[DFT-r2SCAN] a-InGaZnO₄ (low density, 5.24 g/cc), Ga atom (bonded to 4 O; 2.59 Å from the defect) at an O vacancy (charge +2; the missing O was bonded to 2 Ga and 1 Zn; nearest metals Ga at 2.2 Å, Zn at 2.3 Å, Ga at 2.6 Å, Zn at 3.0 Å and Ga at 3.3 Å) (remark: not checked against measurements; a learned potential made the glass; the structure isn't a minimum in HSE06; includes a lasting rearrangement of the glass; without the cell's charged background, about 0.2 eV higher per unit of positive charge; with the core hole its sign may differ): initial-state ΔBE(Ga 1s) vs. the Ga mean in the defect-free film = 0.70 eV, initial-state chemical shift of the Ga 1s XPS binding energy from the same atom's defect-free value = 0.21 eV